{"formula": "ZrReSe4", "case": "In substitutional on Re in a sheet, 1 in 6", "xc": "HSEsol", "work function [eV]": 5.7}